RbAgSe in P63/mmc, element: Ag by PBEsol, harmonic => root-mean-square displacement of Ag along one axis at 298 K by PBEsol 0.133 Å